According to rev-vdW-DF2, Ru(CH3C(O)CHC(CH2)O)(acac)2 adsorbed on Ru(0001) precovered with 15.7 Si per nm² (1.59 nm² cell, acac: acetylacetonate) (remark: this method missed its lab check on clean surfaces; the search may have missed a lower arrangement of the layer) has a formation energy (against Ru(s), CH4(g), H2O(g) and H2(g)) of 13.85 eV.
At the r2SCAN+rVV10//rev-vdW-DF2 level, the MoO(OH)Cl2 adsorbate on Mo(110) (remark: the same calculation in rev-vdW-DF2 missed its lab check) shows a formation energy (against Mo(s), HCl(g), H2O(g) and H2(g)) of -5.63 eV.
According to HSE06 (relaxed in HSE06), the fluorine-on-oxygen substitutional defect in InGaZnO4 (amorphous) (O site coordinated by one Ga (1.89 Å), two Zn (2.07, 2.15 Å) and one In (2.13 Å) in the pristine host, Fermi level at CBM, relative to ½F2 and ½O2) (remark: a learned potential made the glass; not checked against measurements; one site in one model) has a formation energy (charge +1) of -0.97 eV.
At the rev-vdW-DF2 level, the SiCl3 adsorbate on Rh(111) (remark: this method missed its lab check) shows a formation energy (against HCl(g), SiH4(g) and H2(g)) of -4.22 eV.